{"formula": "orthorhombic BaPdSc2Se4", "sg": "Cmcm", "xc": "DFT (r2SCAN)", "formation energy relative to the convex hull [meV atom⁻¹]": 101, "atomization energy per atom [eV atom⁻¹]": 4.80, "calculated density [g/cm^3]": 5.63}
{"formula": "YCuZnAl", "sg": "F-43m", "xc": "DFT (r2SCAN)", "ε2 at 3 eV excluding the intraband (Drude) term": 16, "ε2 at 5 eV excluding the intraband (Drude) term": 8.2}
{"formula": "orthorhombic MgRuSb", "sg": "Pnma", "xc": "DFT (r2SCAN)", "average volume of magnesium atoms by Bader partitioning [Å³]": 6.5, "average volume of ruthenium atoms by Bader partitioning [Å³]": 23.3, "average volume of antimony atoms by Bader partitioning [Å³]": 27.5}
{"formula": "tetragonal Co4NiAl5", "sg": "P4/mmm", "xc": "r2SCAN+SOC", "anisotropy constant K [MJ/m³]": 0.037, "E_MAE [meV per magnetic atom]": 0.0066}
{"formula": "monoclinic KLiNpTe3", "sg": "P2_1/m", "xc": "r2SCAN+rVV10", "electron effective mass at 4° from [101] [m0]": 5.6, "electron effective mass along [10−1] [m0]": 44}
{"formula": "triclinic C14H12F12I2N2", "sg": "P-1", "xc": "r2SCAN+rVV10", "C 2p PDOS per atom integrated over occupied states": 2.4, "C 2p-band center vs. VBM (occupied states) [eV]": -5.08, "H 1s PDOS per atom integrated over occupied states": 0.7, "H 1s-band center vs. VBM (occupied states) [eV]": -4.31, "N 2p PDOS per atom integrated over occupied states": 3.5, "N 2p-band center vs. VBM (occupied states) [eV]": -2.51}
{"formula": "Y2Pd3Au4", "sg": "C2/m", "xc": "DFT (r2SCAN)", "N(EF) [per eV per atom]": 0.38}
{"formula": "hexagonal ScPdSb", "sg": "P6_3mc", "xc": "DFT (r2SCAN)", "Sc-3d N(EF) per eV per Sc atom": 0.23, "Pd-4d N(EF) per eV per Pd atom": 0.047, "Sb-5s N(EF) per eV per Sb atom": 0.003, "Sb-5p N(EF) per eV per Sb atom": 0.044}
{"formula": "TiMnFeSn", "sg": "F-43m", "xc": "DFT (r2SCAN)", "reflectance (λ = 450 nm) [%]": 46, "reflectance (λ = 550 nm) [%]": 51, "reflectance (λ = 633 nm) [%]": 56, "reflectance (λ = 650 nm) [%]": 56}
{"formula": "monoclinic Ir3Zn7", "sg": "C2/m", "xc": "DFT (r2SCAN)", "average partial charge on iridium by Bader partitioning [e]": -0.91, "average partial charge on zinc by Bader partitioning [e]": 0.39}
{"formula": "orthorhombic Pd6Pt2Sb", "sg": "Immm", "xc": "DFT (r2SCAN)", "ε2 at 3 eV excluding the intraband (Drude) term": 12, "ε2 at 5 eV excluding the intraband (Drude) term": 6.0}
{"formula": "ilmenite CoMnO3", "xc": "DFT (r2SCAN)", "mean combined spin moment of each Co atom and the polarization it induces [μB]": 2.89, "mean combined spin moment of each Mn atom and the polarization it induces [μB]": 2.89}
{"formula": "orthorhombic calcium magnesium orthosilicate", "sg": "Pnma", "xc": "DFT (r2SCAN)", "me* [m0]": 0.44}
{"formula": "trigonal VMoGaC", "sg": "P-3m1", "xc": "DFT (r2SCAN)", "ε2 at 3 eV excluding the intraband (Drude) term": 17, "ε2 at 5 eV excluding the intraband (Drude) term": 10}
{"formula": "monoclinic Sr3CaPt2", "sg": "C2/m", "xc": "DFT (r2SCAN)", "stiffness coefficient c46 [GPa]": -0.4}
{"formula": "orthorhombic ZnSc2S4", "sg": "Pnma", "xc": "DFT (r2SCAN)", "incompressibility [GPa]": 78}
{"formula": "hexagonal Y3Mg3Cu2Ag", "sg": "P-62m", "xc": "DFT (r2SCAN)", "zz component of the Cu electric-field-gradient tensor in its principal axis system [×10²¹ V/m²]": 2.72, "EFG asymmetry parameter η at the Cu site": 0.00, "magnitude of the Cu quadrupole coupling constant [MHz]": 14.5, "highest-frequency Cu NQR line [MHz]": 7.24, "zz component of the Ag electric-field-gradient tensor in its principal axis system [×10²¹ V/m²]": 1.98, "EFG asymmetry parameter η at the Ag site": 0.00}
{"formula": "cubic Cs2LiTlF6", "sg": "Fm-3m", "xc": "r2SCAN+SOC", "VB spin splitting [meV]": 0.00, "valence-band spin-splitting strength αv [eV Å]": 0.00, "SOC-induced conduction-band spin splitting [meV]": 0.00, "conduction band spin splitting parameter αc [eV Å]": 0.00}
{"formula": "monoclinic Zn3Mn6O16", "sg": "P2_1", "xc": "r2SCAN+U", "magnetization M [Bohr magnetons per atom]": 0.64}
{"formula": "Pd4Pt", "sg": "I4/m", "xc": "DFT (r2SCAN)", "Pd-projected spin moment magnitude from a calculation with spin-orbit coupling [μB]": 0.32, "Pt-projected spin moment magnitude from a calculation with spin-orbit coupling [μB]": 0.43, "net spin magnetic moment including spin–orbit interaction [μB per formula unit]": 1.62}
{"formula": "monoclinic Rb3Sb2Br9", "sg": "P2_1/c", "xc": "r2SCAN+rVV10", "me* [m0]": 0.85}
{"formula": "triclinic MnPd4Au2", "sg": "P1", "xc": "DFT (r2SCAN)", "Mn-projected spin moment magnitude from a calculation with spin-orbit coupling [μB]": 4.24}
{"formula": "rhombohedral erbium trialuminide", "sg": "R-3m", "xc": "DFT (r2SCAN)", "remark": "metallic, and in good metals electrons carry most of the heat", "B/G": 1.24, "P-wave velocity VP [km s⁻¹]": 5.63, "S-wave velocity VS [km s⁻¹]": 3.51, "mean sound speed [km s⁻¹]": 3.87, "Debye temperature TD [K]": 434, "κ_min [W/(m K)]": 1.0}
{"formula": "tetragonal YRhGa5", "sg": "P4/mmm", "xc": "DFT (r2SCAN)", "Y 4d PDOS per atom integrated over occupied states": 2.5, "centre of gravity of the occupied Y 4d states with respect to the Fermi energy [eV]": -2.96, "Rh 4d PDOS per atom integrated over occupied states": 8.4, "centre of gravity of the occupied Rh 4d states with respect to the Fermi energy [eV]": -3.24, "Ga 4s PDOS per atom integrated over occupied states": 1.1, "centre of gravity of the occupied Ga 4s states with respect to the Fermi energy [eV]": -6.67}